With hybrid DFT (HSE06), we obtain for a Si vacancy with added 3 H near the interface of pseudomorphic Si0.75Ge0.25 on Si(001) (z = 3.4 Å into Si₀.₇₅Ge₀.₂₅, with z = 0 at interface 1) (remark: one site in one model; this method missed its lab check) a Fermi level position above the Si₀.₇₅Ge₀.₂₅ VBM where the stable charge state changes between +1 and 0 of 0.05 eV and a Fermi level position above the Si₀.₇₅Ge₀.₂₅ VBM where the stable charge state changes between 0 and -1 of 0.66 eV.
With HISS, we obtain for a Ge dangling bond (backed by three Si) with N in place of the Ge near the interface of SiO2 on relaxed Si0.75Ge0.25(001) (z = 0.6 Å into Si₀.₇₅Ge₀.₂₅, with z = 0 at interface 2) (remark: one site in one model; one charge is only metastable; the same calculation in HSE06 missed its lab check) a Fermi level position above the Si₀.₇₅Ge₀.₂₅ VBM where the stable charge state changes between 0 and -1 of 1.79 eV, a Fermi level position above the Si₀.₇₅Ge₀.₂₅ VBM where the stable charge state changes between 0 and -2 of 1.68 eV and a Fermi level position above the Si₀.₇₅Ge₀.₂₅ VBM where the stable charge state changes between -1 and -2 of 1.57 eV.